Computed values

tungsten ditelluride, nanosheet, +1.6% uniaxial strain in its plane, at right angles to a shortest lattice vector; DFT-PBEsol; ionization potential 4.79 eV